clean β-Si3N4(0001) surface, C atom (bonded to 3 H and Si; one of 3 alike) of intact adsorbed SiMe3(NMe2), coverage 0.67 per nm² by r2SCAN ΔSCF on r2SCAN+rVV10 geometries (remark: its lab check passed, but had no case like this; the surface is metastable, as it has a lower form; at best metastable, as a reacted form is lower) → C 1s XPS binding energy referred to the vacuum level of the surface before adsorption and calibrated to a single measured peak 290.14 eV
bare Mo(110), reaction C2H5S* + H2 → C2H6S + H* at a full inhibitor layer of diethyl sulfide (bound by Et2S → C2H5S* + C2H5*; 2.6 per nm²), 1.54 nm² cell, gas at 10 Pa by transition-state theory on rev-vdW-DF2//r2SCAN+rVV10 (remark: r2SCAN+rVV10 missed its lab check on layers' densities and losses; the loss may only thin the layer; the reference surface relaxed to a lower form; the saddle may be that of another motion) → lg(r_net / s⁻¹) per site, competing pathways excluded, T = 150 °C -17.3, lg(r_net / s⁻¹) per site, competing pathways excluded, T = 250 °C -10.9, lg(r_net / s⁻¹) per site, competing pathways excluded, T = 350 °C -7.8, lg(r_net / s⁻¹) per site, competing pathways excluded, T = 450 °C -5.8
amorphous InGaZnO4 of low density (4.75 g/cm³), O atom (bonded to 1 In and 2 Zn; 3.36 Å from the defect) at an O vacancy (charge 0; the missing O was bonded to 1 In and 2 Zn; nearest metals In at 2.0 Å, Zn at 2.2 Å, Zn at 2.6 Å, Ga at 3.1 Å and Ga at 3.3 Å) by r2SCAN (remark: not checked against measurements; a learned potential made the glass; includes a lasting rearrangement of the glass; with the core hole its sign may differ) → initial-state O 1s core-level binding energy shift relative to the O average in the defect-free film -0.71 eV, change in the atom's initial-state O 1s binding energy on introducing the defect 0.04 eV
triclinic VCl5 (vanadium(V) chloride) in P-1 by rev-vdW-DF2 (remark: not checked against measurements; has imaginary modes) → formation energy per atom -1.2 eV per atom
C54 titanium digermanide in Fddd, r2SCAN structure, axes a < b < c by r2SCAN + Boltzmann transport with a constant mean free path (remark: this method missed its lab check; the mean Hall coefficient's sign depends on the scattering that is assumed) → ordinary low-field Hall coefficient RH for B ∥ a at 295 K (negative for electrons) 2.26 ×10⁻¹⁰ m³/C, low-field Hall coefficient R0 for H ∥ b at T = 295 K 1.76 ×10⁻¹⁰ m³/C, initial slope dρ_H/dB of the ordinary Hall resistivity at 295 K for B ∥ c (negative if electron-like) 0.968 ×10⁻¹⁰ m³/C, ordinary Hall coefficient R0 in the weak-field limit at 295 K, averaged over directions (negative for electron-like carriers) 1.66 ×10⁻¹⁰ m³/C
TaSi2 in P6222, Ge on Si's site, rich limits set by the pure elements or spontaneous vacancies, ignoring other compounds by r2SCAN (remark: not checked against measurements) → defect formation energy of dissolved Ge, Ta-rich chemical potentials, bulk Ge reference -0.17 eV, defect formation energy of dissolved Ge, Si-rich chemical potentials, bulk Ge reference 0.51 eV
cubic yttrium(III) oxide, yttrium-site tin, on the 8a site with 6 O neighbours at a mean 2.28 Å by r2SCAN → QTAIM charge of the Sn atom with the defect in the +1 charge state 2.52 e, QTAIM charge of the Sn atom with the defect in the -1 charge state 1.39 e, QTAIM charge of the Sn atom with the defect in the -2 charge state 0.81 e, QTAIM charge of the Sn atom with the defect in the -3 charge state 0.27 e
formation of surface-bound cyclopentadiene and H* from cyclo[CH2CH2CHCHCH]* on IrAl(110) terminated by both aluminum and iridium by rev-vdW-DF2 → dTS(C-H), breaking bond 1.48 angstrom, modulus of the imaginary harmonic frequency of the transition structure on a rigid slab 555 cm-1, total net Bader charge of the adsorbed species in the TS geometry -0.11 e, E_ZPE(TS) − E_ZPE(IS) -0.17 eV
rock-salt ZnO doped with 50 at.% Mg (cation basis), stress-free, one quasi-random Zn24Mg24O48 cell by HSE06 on r2SCAN+rVV10 geometries (remark: the same calculation in r2SCAN+rVV10 missed its lab check) → ΔE relative to wurtzite 41.2 meV per formula unit
a parallel bilayer of H-MoTe2 sliding from AbA BcB to AbA CaC stacking, at -1% biaxial strain, sites lettered from the bottom, anions in capitals by optB86b-vdW (remark: not checked against measurements) → in-plane lattice constant held at that of the equally strained single layer 3.483 angstrom, change in electrostatic potential difference across the slab (vacuum above minus vacuum below) 102.0 mV, switchable 2D polarization (half the absolute change in out-of-plane dipole moment per unit area) 0.452 pC/m, monolayer (1L) 2D stiffness C11 96.7 N/m, monolayer (1L) 2D stiffness C12 20.7 N/m
baddeleyite-type ZrO2 (P21/c) containing compensating V_O on 3.12% of the O sublattice and 12.5% Y (cation basis) that fills in turn neighboring cation planes whose normal is the polar phase's b axis, stress-free, Zr28Y4O62 cell by LDA (remark: not checked against measurements; the polar phase is strongly distorted) → energy above the polar orthorhombic phase (Pca2_1) -2.2 meV per formula unit
pseudomorphic Ru overlayer on Ag(110) by r2SCAN+rVV10 (remark: this method missed its lab check on wetting) → energy change per atom on transferring metal from its unstrained bulk to monolayer 1 (negative when it wets) 2.43 eV, change in surface energy on adding the first monolayer, relative to the bulk metal 3.31 J/m^2, binding energy per atom of the first monolayer relative to free atoms (positive = bound) 4.24 eV, subsurface burial energy of the first monolayer, per atom (negative if burial is favored) -0.57 eV
otherwise H-passivated 4H-SiC(11-20), reaction SiHCl3(g) → SiHCl2* + Cl* (dissociative adsorption; SiHCl2 goes to the C atom and Cl to the Si atom) at two bonded surface atoms (bare Si and bare C), 1.07 nm² cell by rev-vdW-DF2//r2SCAN+rVV10 (remark: not checked against measurements) → adsorption energy prior to reaction, negative for binding -0.48 eV, reaction energy relative to the separated reactants -2.26 eV
H at the coincidence interface of Rh(111) with Ti(0001), one solute atom per 1.00 nm², matched at 16:13 surface cells, rotated by 13.9°, Ti strained by 1.6% and 1.6% by r2SCAN (remark: not checked against measurements; an idealized interface, with no sites tried inside the Ti; the conductor would break within itself first) → E_seg^FS, interstitial solute from bulk Rh to the Rh fracture surface (negative = bound) -0.87 eV
Al in place of one Co atom 1.9 Å below the Co/Si-terminated CoSi2(110) surface by rev-vdW-DF2 (remark: metastable, as the impurity lies lower away from the site) → vertical offset of Al above the highest atoms of the clean substrate -1.73 angstrom, off-site relaxation distance of aluminum 0.20 angstrom, Al–Si nearest-neighbour distance 2.52 angstrom, q_Bader(Al) 1.57 e, largest shift in a host atom's position 0.44 angstrom
H abstraction from N2H4* by Me-amd* yielding NH2NH* and HMe-amd* on the (0001) surface of ruthenium, HMe-amd: N,N'-dimethylacetamidine, Me-amd: N,N'-dimethylacetamidinate by rev-vdW-DF2 (remark: not checked against measurements) → ΔE_rxn (species adsorbed separately) -0.39 eV